According to PBEsol+SOC, ZrO2 [P42/nmc] has a calculated band gap of 4.01 eV. Measurements on ZrO2 (P42/nmc) find a band gap of 5.8 eV (tetragonal).
At the DFT-PBEsol level, the barium zirconium telluride Ba<sub>2</sub>ZrTe<sub>4</sub> [I4/mmm, no. 139] (biaxial ε<sub>∥</sub> = -0.8%, (001) plane) (remark: doubtful) shows a density of states within about 0.2 eV of the Fermi energy of 0.108 states/eV per atom.